Calculated properties

crystal  system  theory  remark  thermodynamic threshold energy at 0 K [eV]
gas-phase dissociative electron attachment e⁻ + InMe(OAc) → InMe + OAc⁻  -  CCSD(T)//ωB97X-D3(BJ)  not checked against measurements  -0.32
gas-phase dissociative electron attachment e⁻ + ZnHEt → ZnH + C2H5⁻  -  CCSD(T)//ωB97X-D3(BJ)  not checked against measurements  3.23
the gas-phase dissociative ionization e⁻ + Sb(iPr)Cl2 → Sb(iPr)Cl + Cl⁺ + 2 e⁻  -  r²SCAN-D4//ωB97X-D3(BJ)  not checked against measurements  16.51
gas-phase dissociative ionization e⁻ + MoCpCl2 → MoCpCl⁺ + Cl + 2 e⁻  -  ωB97M-V//ωB97X-D3(BJ)  not checked against measurements  10.54
gas-phase dissociative ionization e⁻ + Si(NMe2)2(OiPr) → Si(NMe2)2⁺ + OiPr + 2 e⁻  -  PBE0-D3(BJ)//ωB97X-D3(BJ)  not checked against measurements  10.30
the gas-phase ion-pair formation e⁻ + W(iPr)F5 → WF5⁻ + iPr⁺ + e⁻  -  PBE0-D3(BJ)//ωB97X-D3(BJ)  not checked against measurements  6.94
gas-phase dissociative electron attachment e⁻ + SiH3(hmds) → SiH3⁻ + hmds  hmds: bis(trimethylsilyl)amido  B2GP-PLYP-D3(BJ)//ωB97X-D3(BJ)  not checked against measurements  3.39
gas-phase dissociative electron attachment e⁻ + SbH2(tBu) → SbH2 + tBu⁻  -  r²SCAN-D4//ωB97X-D3(BJ)  not checked against measurements  2.00
dissociative electron attachment to gas-phase MoO2Br2 yielding MoOBr2⁻ + O  -  PBE0-D3(BJ)//ωB97X-D3(BJ)  not checked against measurements  3.78
electron-impact ion-pair formation from gas-phase HfCl2(NH2)2 yielding HfCl2(NH2)⁺ and NH2⁻  -  ωB97M-V//ωB97X-D3(BJ)  not checked against measurements  11.05
gas-phase ion-pair formation e⁻ + AlMe2(OH2) → AlMe2⁻ + H2O⁺ + e⁻  -  PBE0-D3(BJ)//ωB97X-D3(BJ)  not checked against measurements  12.14
gas-phase dissociative ionization e⁻ + TiMeCl3 → TiMeCl2 + Cl⁺ + 2 e⁻  -  ωB97M-V//ωB97X-D3(BJ)  not checked against measurements  17.01
dissociative electron capture by gaseous MoClI to give MoI + Cl⁻  -  r²SCAN-D4//ωB97X-D3(BJ)  not checked against measurements  0.33
gas-phase dissociative electron attachment e⁻ + EtCpH → EtCp + H⁻  parent molecule: 1-ethylcyclopentadiene  ωB97M-V//ωB97X-D3(BJ)  not checked against measurements  2.63
gas-phase dissociative ionization e⁻ + Si(tBu)Cl3 → Si(tBu)Cl2 + Cl⁺ + 2 e⁻  -  ωB97M-V//ωB97X-D3(BJ)  not checked against measurements  17.87
the gas-phase ion-pair formation e⁻ + Ir(MeCp)(CO) → Ir(MeCp)⁻ + CO⁺ + e⁻  -  B2GP-PLYP-D3(BJ)//ωB97X-D3(BJ)  not checked against measurements; a ground state's spin is unsure  16.07
dissociative electron capture by gaseous MoF3(NH2) to give MoF2(NH2) + F⁻  -  r²SCAN-D4//ωB97X-D3(BJ)  not checked against measurements  1.46
gas-phase dissociative electron attachment e⁻ + InMeBr2 → InBr2⁻ + CH3  -  CCSD(T)//ωB97X-D3(BJ)  not checked against measurements  -0.75
gas-phase dissociative electron attachment e⁻ + TaF4(OiPr) → TaF3(OiPr) + F⁻  -  B2GP-PLYP-D3(BJ)//ωB97X-D3(BJ)  not checked against measurements  2.76
the gas-phase dissociative electron attachment e⁻ + Ti(OMe)3 → Ti(OMe)2 + OCH3⁻  -  r²SCAN-D4//ωB97X-D3(BJ)  not checked against measurements  3.17
gas-phase dissociative ionization e⁻ + Zr(iPr)(OMe)3 → Zr(iPr)(OMe)2 + OCH3⁺ (rearranged) + 2 e⁻  -  B2GP-PLYP-D3(BJ)//ωB97X-D3(BJ)  not checked against measurements  12.34
dissociative electron attachment to gas-phase RuBr2(CO)3 yielding RuBr(CO)3⁻ + Br  -  B2GP-PLYP-D3(BJ)//ωB97X-D3(BJ)  not checked against measurements  -0.64
the gas-phase dissociative electron attachment e⁻ + CH2tBu → Me2C=CH2 + CH3⁻  parent molecule: neopentyl radical  PBE0-D3(BJ)//ωB97X-D3(BJ)  not checked against measurements  1.00
gas-phase dissociative ionization e⁻ + InH(OtBu) → In(OtBu)⁺ + H + 2 e⁻  -  r²SCAN-D4//ωB97X-D3(BJ)  not checked against measurements  9.09